First-principles data

RPBE + defect scattering theory predicts that the complex formed by a N interstitial and a Mo-site vacancy in rhombohedral Al5Mo (R-3c, rhombohedral) (remark: not checked against measurements; probably only metastable against splitting into two defects) has a Tr(Δρ0)/(3c) (c → 0) of 85.4 μΩ cm per at.%. r2SCAN + defect scattering theory gives interstitial C next to a vacancy of Zr in ZrSi (Cmcm) (remark: not checked against measurements) a Tr(Δρ0)/(3c) (c → 0) of 83.5 μΩ cm per at.%, a dρ_0,a/dc (c → 0) of 101 μΩ cm per at.%, a b-axis residual resistivity per atomic percent in the dilute limit of 87.1 μΩ cm per at.% and an out-of-plane (c-axis) residual resistivity per at.%, dilute limit of 62.6 μΩ cm per at.%. PBEsol + defect scattering theory gives off-center C on W's site in WSi2 (I4/mmm) (remark: not checked against measurements; only the initial slope, as a whole at.% may add far less) a Tr(Δρ0)/(3c) (c → 0) of 145 μΩ cm per at.%. PBEsol + defect scattering theory gives the complex formed by a N interstitial and a Ti-site vacancy in hexagonal pentatitanium trisilicide (P63/mcm, hexagonal) (vacancy on the 4d Ti site) (remark: not checked against measurements; only the initial slope, as a whole at.% may add far less; only metastable, as the same atoms are lower as a pair) a Tr(Δρ0)/(3c) (c → 0) of 107 μΩ cm per at.%. r2SCAN + defect scattering theory gives an added Cl atom in orthorhombic zirconium disilicide (Cmcm, orthorhombic) (having taken the site of one Si, which it pushed off) (remark: not checked against measurements; a host atom left its site as it relaxed; another form has nearly the same energy) a Tr(Δρ0)/(3c) (c → 0) of 67.1 μΩ cm per at.%, a dρ_0,a/dc (c → 0) of 45.0 μΩ cm per at.%, a b-axis residual resistivity per atomic percent in the dilute limit of 129 μΩ cm per at.% and an out-of-plane (c-axis) residual resistivity per at.%, dilute limit of 27.5 μΩ cm per at.%. LAK + defect scattering theory gives the rearranged defect that replaces one Au with N in AuAl (P21/m) (cell with β = 92°) (remark: not checked against measurements; less reliable, as a host atom has left its site) a Tr(Δρ0)/(3c) (c → 0) of 26.6 μΩ cm per at.%. RPBE + defect scattering theory gives Al on Si's site near Si on Co's site in CoSi2 (Fm-3m) (remark: not checked against measurements) a dρ_0/dc (c → 0) of 7.25 μΩ cm per at.%. RPBE + defect scattering theory gives an added Ta atom in tetragonal ditantalum silicide (I4/mcm, tetragonal) (having taken the site of one Si, which it pushed off) (remark: not checked against measurements; less reliable, as a host atom has left its site; spin-orbit coupling would change it) a Tr(Δρ0)/(3c) (c → 0) of 79.8 μΩ cm per at.%. LAK + defect scattering theory predicts that an added Lu atom in cubic Al3Lu (Pm-3m, cubic) (having taken the site of one Al, which it pushed off) (remark: not checked against measurements; less reliable, as a host atom has left its site; another form may be the real one) has a dρ_0/dc (c → 0) of 28.6 μΩ cm per at.%. LAK + defect scattering theory gives the complex formed by a N interstitial and a Si-site vacancy in cubic osmium monosilicide (Pm-3m, cubic) (remark: not checked against measurements; spin-orbit coupling would change it) a dρ_0/dc (c → 0) of 18.5 μΩ cm per at.%. r2SCAN + defect scattering theory gives interstitial O next to a vacancy of Al in Al5W (P6322) (vacancy on the 6g Al site) (remark: not checked against measurements; only the initial slope, as a whole at.% may add far less) a Tr(Δρ0)/(3c) (c → 0) of 19.8 μΩ cm per at.%, a dρ_0,a/dc (c → 0) of 20.0 μΩ cm per at.% and an out-of-plane (c-axis) residual resistivity per at.%, dilute limit of 19.5 μΩ cm per at.%. PBEsol + defect scattering theory predicts that the complex formed by an O interstitial and an Al-site vacancy in cubic Al2La (Fd-3m, cubic) (remark: not checked against measurements) has a dρ_0/dc (c → 0) of 44.7 μΩ cm per at.%. r2SCAN + defect scattering theory predicts that Co on Ni's site near Ni on Si's site in cubic nickel disilicide (Fm-3m, cubic) (remark: not checked against measurements; the real crystal may never be dilute in its defects; probably only metastable against splitting into two defects) has a dρ_0/dc (c → 0) of 19.3 μΩ cm per at.%. RPBE + defect scattering theory gives the complex formed by a Ti interstitial and a Ni-site vacancy in trigonal Ni2Al3 (P-3m1, trigonal) (in a hole beside the vacant site) (remark: not checked against measurements) a Tr(Δρ0)/(3c) (c → 0) of 35.1 μΩ cm per at.%. PBEsol + defect scattering theory predicts that Cl at a vacancy of Al near Al on Li's site in cubic Al3Li (Pm-3m, cubic) (remark: not checked against measurements) has a dρ_0/dc (c → 0) of 13.2 μΩ cm per at.%. RPBE + defect scattering theory predicts that interstitial H next to a vacancy of Ag in Ag (Fm-3m) has a dρ_0/dc (c → 0) of 4.17 μΩ cm per at.%.